DFT results

At the transition-state theory on optB88-vdW//r2SCAN+rVV10 level, BCl3 adsorbed on dried a-SiO2 with strained, exposed Si sites and 1.4 free OH/nm² (1.45 nm² slab cell, gas phase at 10 Pa) (remark: not checked against measurements; one patch of a glass that a learned potential made; the slab has a lower form) shows a log10 of the equilibrium fractional coverage by the intact molecule, ignoring reactions (250 °C) of -7.7. According to transition-state theory on r2SCAN+rVV10, Mo(CO)6 adsorbed on a full inhibitor layer of methanesulfonic acid (bound by MeSO3H + NH2* → CH3SO3* + NH3; 3.4 per nm²), less one molecule per cell, on NH2/NH-terminated amorphous Si3N4 (4.3 NH2/nm², 4.3 NH/nm²) (1.16 nm² slab cell, gas phase at 10 Pa) (remark: not checked against measurements; one patch of a glass that a learned potential made; the slab has a lower form; with estimated vibrations) has a log10 of the equilibrium fractional coverage by the intact molecule, ignoring reactions (250 °C) of -6.7. At the transition-state theory on rev-vdW-DF2//r2SCAN+rVV10 level, tetrakis(ethylmethylamido)hafnium adsorbed on a full inhibitor layer of butylphosphonic acid (bound by BuPO3H2 → PC4H10O3* + ½ H2; 5.4 per nm²) on bare tungsten(110) (1.48 nm² slab cell, gas phase at 10 Pa) (remark: not checked against measurements; with estimated vibrations) shows a log10 of the equilibrium fractional coverage by the intact molecule, ignoring reactions (250 °C) of -11.5. At the transition-state theory on ωB97M-V//r2SCAN+rVV10 level, MoO2Cl2 adsorbed on a full inhibitor layer of benzenethiol (bound by PhSH + OH* → C6H5S* + H2O; 2.7 per nm²), less one molecule per cell, on amorphous Al2O3 with 7.2 OH per nm² (1.11 nm² cell, gas at 10 Pa) (remark: not checked against measurements; one patch of a glass that a learned potential made; the slab has a lower form; with estimated vibrations) shows a log10 of the equilibrium fractional coverage by the intact molecule, ignoring reactions (400 °C) of -4.7. According to transition-state theory on optB88-vdW//r2SCAN+rVV10, tetrakis(tert-butoxo)hafnium adsorbed on a full inhibitor layer of butanethiol (bound by BuSH → C4H9S* + ½ H2; 6.1 per nm²), less one molecule per cell, on bare copper(111) (1.48 nm² slab cell, gas phase at 10 Pa) (remark: not checked against measurements; with estimated vibrations) has a log10 of the equilibrium fractional coverage by the intact molecule, ignoring reactions (250 °C) of -6.1. According to transition-state theory on r2SCAN+rVV10, isopropoxodimethylaluminium adsorbed on a full inhibitor layer of butanethiol (bound by BuSH → C4H9S* + ½ H2; 5.7 per nm²) on bare ruthenium(0001) (1.57 nm² slab cell, gas phase at 10 Pa) (remark: not checked against measurements; with estimated vibrations) has a log10 of the equilibrium fractional coverage by the intact molecule, ignoring reactions (250 °C) of -9.9. At the transition-state theory on optB88-vdW//r2SCAN+rVV10 level, tricarbonyl(trimethylenemethane)ruthenium adsorbed on a full inhibitor layer of 1,2,4-triazole (bound by triazole → C2H2N3* + ½ H2; 5.6 per nm²), less one molecule per cell, on clean TiN (100) facet (1.78 nm² slab cell, gas phase at 10 Pa) (remark: not checked against measurements; with estimated vibrations) shows a log10 of the equilibrium fractional coverage by the intact molecule, ignoring reactions (250 °C) of -4.7. According to transition-state theory on HSE06-D3(BJ)//r2SCAN+rVV10, HfCl4 adsorbed on a full inhibitor layer of butylphosphonic acid (bound by BuPO3H2 + OH* → PC4H10O3* + H2O; 3.3 per nm²) on amorphous HfO2 with 6.7 OH/nm² (1.19 nm² slab cell, gas phase at 10 Pa) (remark: not checked against measurements; it binds more strongly between the inhibitors; one patch of a glass that a learned potential made; rates may be too high at low temperature; with estimated vibrations) has a log10 of the equilibrium fractional coverage by the intact molecule, ignoring reactions (250 °C) of -0.9. At the transition-state theory on optB88-vdW//r2SCAN+rVV10 level, dicarbonyl(methylcyclopentadienyl)(nitrosyl)molybdenum adsorbed on a full inhibitor layer of butanethiol (bound by BuSH → C4H9S* + ½ H2; 5.9 per nm²), less one molecule per cell, on bare molybdenum(110) (1.54 nm² slab cell, gas phase at 10 Pa) (remark: not checked against measurements; it binds more strongly between the inhibitors; with estimated vibrations) shows a log10 of the equilibrium fractional coverage by the intact molecule, ignoring reactions (250 °C) of -9.2.